Simulation summary

PET-MAD-S 1.6 (machine-learned potential) gives InH₂F (P4/mmm) (under biaxial strain of -1% in the (001) plane) an average volume per atom of 14.7 Å3/atom.

DFT-LDA predicts that Fe₂Ca₃O₆ (I4/mmm) (remark: doubtful) has a density of states N(E) averaged over approximately EF ± 0.4 eV of 0.473 states/eV per atom.

SevenNet-l3i5 (machine-learned potential) gives Mn₃Ge (Pm3̄n) (uniaxial strain ε = +2% along [001]) an average volume per atom of 12.1 Å3/atom.

DFT (PBE) gives Mo₂NbVO₁₀ (P4mm) ([001]–[100] shear strain: +2.4%) a density of states N(E) averaged over approximately EF ± 0.4 eV of 0.250 states/eV per atom, a spin polarization near EF of -10.11 %, a largest on-site spin moment of 0.544 μ_B, a strain-induced change in total energy of 0.543 meV per atom and a shear stress of 0.478 GPa.

r2SCAN meta-GGA gives MoTi₂N₃ (P3̄m1) a density of states N(E) averaged over approximately EF ± 0.2 eV of 0.488 states/eV per atom.

DFT (PBE) gives NbAlPb₂O₆ (P4/mmm) (+2% (001) biaxial strain, out-of-plane dimension fixed) (remark: without LO-TO splitting) a maximum zone-center phonon frequency (no LO-TO splitting) of 672 1/cm.

HSE06 hybrid DFT gives Al₂GaSc₃N₆ (Amm2) a theoretical minimum vertical band gap of 2.834 eV.

r2SCAN meta-GGA gives beta-dilithium sulfate (uniaxial ε_[010] = -2.25%, ε⊥ = 0) a strain-induced change in total energy of 1.500 meV per atom and a uniaxial stress (+ tensile, − compressive) of -1.831 GPa.

WC predicts that ordered Ge₀.₃₇₅Si₀.₆₂₅ (Amm2) has a softest optical mode frequency at q = 0 (negative if unstable) of 73.58 1/cm.

r2SCAN meta-GGA gives NiMg₂Sr₂F₁₀ (C2/m) a net spin moment of 0.13 μB/atom.

GW (G0W0@PBE) predicts that ordered SrZr₀.₅Hf₀.₅O₃ (Amm2) (at a pressure of 6 GPa) has a theoretical minimum vertical band gap of 5.477 eV.

DFT-LDA predicts that Cr₄MgTe₈ (R3̄m) (remark: doubtful: it includes the strain energy of another functional's geometry) has an enthalpy of formation of -0.08 eV atom⁻¹.

mBJ+SOC gives Sn₂K₂Se₅ (C2/c) (at a pressure of 4.5 GPa) (remark: doubtful: the k-points may have missed a band edge, or a crossing of bands) a hole effective mass mh* harmonically averaged over directions of 0.980 m_0.

DFT (PBEsol) gives HfZrSiO6 (P3m1) an effective mass of electrons of 1.38 m_0.

DFT (PBE) predicts that VNb₃Ti₂N₆ (Cm) (under biaxial strain of -2% in the (001) plane) has an a-axis length of 9.544 Å, a b lattice parameter of 4.229 Å, a c of 6.178 Å, a density of 7.140 g/cm³, an average nearest-neighbor distance of 2.080 Å and a distance from nitrogen to the closest atom in its first coordination shell of 2.030 Å.

DFT (PBE) predicts that AlGa₃N₃P (P3m1) has an average volume per atom of 13.7 Å3/atom.

DFT (PBEsol) gives AlH3 (R-3c) (-1.6% biaxial strain in the (0001) plane) (remark: without LO-TO splitting) a maximum zone-center phonon frequency (no LO-TO splitting) of 1934 1/cm.

PBE0 gives K₅RbCl₆ (C2/m) (under biaxial strain of +2.25% in the (100) plane) a theoretical minimum vertical band gap of 7.088 eV.

DFT (PBE) gives PbSiC₂ (R3m) (in the SnSiC₂ lattice) a c33 of 402.5 GPa and a c44 of 75.73 GPa.

In the lab, La2O3 (P-3m1) shows a band gap of 5.8 eV (hexagonal). GW (G0W0@PBE) predicts that hexagonal La2O3 (P-3m1) has a theoretical band-gap energy of 5.71 eV.

DFT (PBEsol) predicts that MoHf₂N₃ (P3̄m1) has a density of states N(E) averaged over approximately EF ± 0.2 eV of 0.458 states/eV per atom.

DFT (PBEsol) gives Al4PSb3 (Pmm2) (+1% biaxial strain in the (001) plane) a theoretical band-gap energy of 0.55 eV.

DFT-LDA gives Ni₂Pt (P3̄m1) (remark: doubtful: it includes the strain energy of another functional's geometry) an enthalpy of formation of 0.04 eV atom⁻¹.

DFT (PBE) predicts that Zn₈Co₂ZrBa (P6̄m2) (ferromagnetic) has an a-axis length of 5.213 Å, a c of 8.550 Å, a density of 7.175 g/cm³ and an average nearest-neighbor distance of 2.644 Å.

SevenNet-0 (machine-learned potential) gives MoNbTaP₃ (R3) an enthalpy of formation of -0.82 eV atom⁻¹.

DFT (PBEsol) predicts that ordered Ga₀.₈Al₀.₂P (Cm) (remark: doubtful) has an effective mass of electrons of 0.34 m_0.

DFT (PBEsol) predicts that Zn₄S₃O (Cm) has an a-axis length of 13.47 Å, a b lattice parameter of 3.668 Å, a c of 6.295 Å, a density of 4.506 g/cm³, an average nearest-neighbor distance of 2.152 Å and a cell angle beta (conventional cell) of 117.7 deg.

MACE-MPA-0 (machine-learned potential) gives ordered YPtP₀.₅Sb₀.₅ (R3m) a softest optical mode frequency at q = 0 (negative if unstable) of 35.20 1/cm.

DFT (PBEsol) predicts that HfSi₂O₆ (C222) (under biaxial strain of -2.4% in the (100) plane) (remark: doubtful) has a hole effective mass mh* harmonically averaged over directions of 2.422 m_0.

PBE+D3(BJ) gives ZrHf₂Se₄Te₂ (C2/m) (+4.5% (100) biaxial strain, out-of-plane dimension fixed) an average nearest-neighbor distance of 2.730 Å, a distance from selenium to the closest atom in its first coordination shell of 2.671 Å and a longest Se bond length in the first coordination shell of 2.726 Å.

DFT-LDA gives PtMo₂TiS₈ (P3m1) (under biaxial strain of +2% in the (0001) plane) a density of states N(E) averaged over approximately EF ± 0.4 eV of 0.326 states/eV per atom.

Experimentally, unstrained WO3 (P21/c) has an electron mass of 0.9 m_e (298 K, approximate value). DFT (PBE) predicts that WO3 (P-421m) (+2% biaxial strain in the (001) plane, other dimensions held) (remark: doubtful) has an effective mass of electrons of 0.46 m_0.